[rev-vdW-DF2] a-SiO2 surface at a coverage of 4.1 OH/nm², band of the antisymmetric C-H stretch of CH3 bonded to N (the higher in wavenumber of 2 such; 4 modes per cell) at the reacting site before the step O-H* + O-Hf(C5H5)(NMe2)2* → (O)2Hf(C5H5)(NMe2)* + HNMe2 (earlier: HfCp(NMe2)3 binds at O-H and loses NMe2 as HNMe2), cell area 1.5 nm² (remark: such values missed their lab check in r2SCAN+rVV10; one small patch, and a learned potential made the glass): intensity-weighted band centre (harmonic) = 2984 cm-1